DFT results

formula; symmetry; theory; result
C28H18Eu2N4O16S2; P-1; r2SCAN+rVV10; spin polarisation of current 78 %
CeV2Al20; Fd-3m; DFT-r2SCAN; "absorption of a small sphere in water (400 to 700 nm) 12 μm²/μm³; absorption of a small sphere in water (700 to 1350 nm) 2.5 μm²/μm³"
PrCdTl; P63/mmc; DFT-r2SCAN; "interband ε2 (0.5 eV) 66; interband ε2 (0.75 eV) 28; interband ε2 (1 eV) 28; interband ε2 (1.25 eV) 26; interband ε2 (1.5 eV) 23; interband ε2 (2 eV) 19"
As2Te2S; R-3m; DFT-HSE06; "calculated least direct gap 1.07 eV; calculated band gap with spin-orbit coupling 0.82 eV; calculated least direct gap with spin-orbit coupling 0.84 eV"
GdPoAt; Pmmn; r2SCAN+rVV10 shifted to the HSE06 gap; "refractive index at long wavelengths 2.71; electronic permittivity 7.34; refractive index at 589 nm 3.34; birefringence at long wavelengths 0.263; birefringence at 589 nm 0.758; onset of direct absorption at 1 per μm 2.07 eV"
C20H15N2OP; P-1; r2SCAN+rVV10; "nearest neighbours (C–H) 1.08 Å; nearest neighbours (C–N) 1.31 Å; nearest neighbours (C–C) 1.37 Å; nearest neighbours (P–O) 1.49 Å"
Th2Au3Ga; Pmm2; DFT-r2SCAN; net magnetic moment 0.08 μB/atom
Y3InS6; Cmc2_1; DFT-r2SCAN; "bulk over shear modulus 2.14; longitudinal sound speed 5.21 km/s; transverse sound speed 2.80 km/s; mean sound speed 3.12 km/s; Debye temperature 324 K; minimum lattice thermal conductivity 0.73 W/(m K)"
Na2CdUSe4; P2/m; r2SCAN+rVV10; mean electron effective mass 4.20 m_e
Cu2GeTe3; P1; r2SCAN+rVV10; "nearest neighbours (Cu–Te) 2.52 Å; nearest neighbours (Ge–Te) 2.61 Å"
MnTeO4; P2/c; r2SCAN+U; "electrons per atom (filled shells, Mn 3d) 5.1; band centre from the valence band top (filled shells, Mn 3d) -2.55 eV; electrons per atom (filled shells, Te 5s) 0.7; band centre from the valence band top (filled shells, Te 5s) -11.36 eV; electrons per atom (filled shells, Te 5p) 1.3; band centre from the valence band top (filled shells, Te 5p) -7.15 eV"
Ca3NTe; Pm-3m; DFT-r2SCAN; "mean Bader charge (Ca) 1.33 e; mean Bader charge (N) -2.06 e; mean Bader charge (Te) -1.93 e"
ordered InAs0.25P0.75; P-43m; r2SCAN+rVV10; "field gradient Vzz (In) 0.68 ×10²¹ V/m²; field gradient's asymmetry (In) 0.00; quadrupole coupling size (In) 12.7 MHz; highest NQR line (In) 2.12 MHz; field gradient Vzz (As) 0.00 ×10²¹ V/m²; field gradient Vzz (P) 0.60 ×10²¹ V/m²"
Cs3PuCl7; Cm; r2SCAN+rVV10; "electron density of states mass 14 m_e; effective density of conduction states at 300 K 1.3e+21 per cm³; distance to the next conduction band of its spin 0.35 eV; distance to the conduction bottom of the other spin 1.02 eV; hole mass 12 m_e; hole density of states mass 9.7 m_e"
Sr2Ir2Si2B; C2/m; DFT-r2SCAN; "field gradient Vzz (Sr) 2.44 ×10²¹ V/m²; field gradient's asymmetry (Sr) 0.57; quadrupole coupling size (Sr) 18.0 MHz; highest NQR line (Sr) 2.92 MHz; field gradient Vzz (Si) 4.13 ×10²¹ V/m²; field gradient's asymmetry (Si) 0.53"
La2InRhO6; P21/c; DFT-r2SCAN; "mean Bader basin volume (La) 17.8 Å³; mean Bader basin volume (In) 11.0 Å³; mean Bader basin volume (Rh) 11.8 Å³; mean Bader basin volume (O) 12.4 Å³"